DFT results

| formula | space group | theory | remark | highest phonon wavenumber at q = 0 (without LO–TO splitting) [cm-1] |
|---|---|---|---|---|
| cubic CuBC₄N₄ | P4̄3m, No. 215 | r2SCAN meta-GGA | without LO-TO splitting | 2315 |
| Hf2TiO6 | P42/mnm | r2SCAN meta-GGA | without LO-TO splitting | 806 |
| rhombohedral Zn₃GaRhO₆ | R3m, No. 160 | r2SCAN meta-GGA | without LO-TO splitting | 642 |
| tetragonal CaSiAs₂ | I4̄2d, No. 122 | r2SCAN meta-GGA | without LO-TO splitting | 413 |